| Compound | Space group | Case | Theory | Energy of substitution [eV] |
|---|---|---|---|---|
| Pd3S8 | R-3 | substitutional P impurity at the S site (PS) (4-fold site), 1 out of 24 | SevenNet-l3i5 (machine-learned potential) | -0.51 |